First-principles data

| Compound | Case | Functional | Remark | ⟨d⟩ of the stretching bonds [angstrom] | Bond-parallel Cartesian force constant k$_∥$ between the two bonded atoms [eV/Å²] | Participation of the named motion in the band [%] |
|---|---|---|---|---|---|---|
| a-SiO$_2$ terminated by OH at an areal density of 4.1 nm⁻² | band of the Si-O stretch of O bonded to Hf and Si (mixed with the Si-O stretch of OH bonded to Si; antisymmetric Hf-O stretch of O bonded to Hf and Si; the lower in wavenumber of 2 such; one mode per cell) at the reacting site after the step O-H* + O-HfCl3* → (O)2HfCl2* + HCl (earlier: HfCl4 binds at O-H and loses Cl as HCl), cell area 1.5 nm² | r2SCAN+rVV10 | one small patch, and a learned potential made the glass; the product may have lower forms | 1.615 | 24.9 | 44 |